DFT results

According to PBE, NiRuHf$_{2}$ in P4/mmm (-1% equibiaxial strain in (001)) (remark: doubtful) has a strain energy of 2.882 meV per atom.
According to PBEsol, W3MoO12 in P4 (+1% biaxial strain in the (001) plane) has a strain energy of 0.582 meV per atom and an average in-plane normal stress (+ tensile, − compressive) of 1.207 GPa.
At the LDA level, ordered Si$_{0.375}$Ge$_{0.625}$ in P$\bar{4}$3m (-0.5% equibiaxial strain in (001)) shows a strain energy of 0.512 meV per atom and an average in-plane normal stress (+ tensile, − compressive) of -0.798 GPa.
According to PBE, In$_{3}$Sc$_{4}$N$_{7}$ in R$\bar{3}$m (under biaxial strain of +2% in the (0001) plane, other dimensions fixed) has a strain energy of 12.98 meV per atom and an average in-plane normal stress (+ tensile, − compressive) of 8.502 GPa.
According to PET-OMat-S (machine-learned potential), ordered Hf$_{0.5}$Ti$_{0.5}$Si in P2$_{1}$/m (+1.2% equibiaxial strain in (001)) has a strain energy of 3.848 meV per atom and an average in-plane normal stress (+ tensile, − compressive) of 3.132 GPa.
According to PBEsol, ordered Ga$_{0.5}$In$_{0.5}$P$_{0.5}$Sb$_{0.5}$ in R3m (+0.8% uniaxial strain parallel to [0001]) has a strain energy of 0.523 meV per atom and a uniaxial stress (tension positive) of 0.822 GPa.
At the GFN1-xTB (tight binding) level, HfTi$_{4}$CN$_{4}$ in R3m (-0.75% equibiaxial strain in (0001)) shows a strain energy of 1.347 meV per atom and an average in-plane normal stress (+ tensile, − compressive) of -3.474 GPa.
According to LDA, ordered Hg$_{0.5}$Zn$_{0.5}$S in P3m1 (-3.6% equibiaxial strain in (0001)) has a strain energy of 18.84 meV per atom and an average in-plane normal stress (+ tensile, − compressive) of -3.993 GPa.
According to PET-MAD-S 1.6 (machine-learned potential), NaNbS2 in P63/mmc (-2.25% biaxial strain in the (0001) plane) has a strain energy of 11.86 meV per atom and an average in-plane normal stress (+ tensile, − compressive) of -4.786 GPa.
According to LDA, wurtzite Si$_{0.5}$Ge$_{0.5}$ (-2.4% uniaxial strain parallel to [11$\bar{2}$0]) has a strain energy of 6.374 meV per atom and a uniaxial stress (tension positive) of -4.192 GPa.
At the MACE-MPA-0 (machine-learned potential) level, a sheet of GeBi2STe3 (+4.5% uniaxial strain in its plane, at right angles to a shortest lattice vector, other dimensions held) shows a strain energy of 9.292 meV per atom and a 2D uniaxial stress σ (positive in tension) of 2.845 N/m.
According to GFN1-xTB (tight binding), HfTi3O8 in C222 (-3% biaxial strain in the (001) plane) has a strain energy of 11.99 meV per atom and an average in-plane normal stress (+ tensile, − compressive) of -6.143 GPa.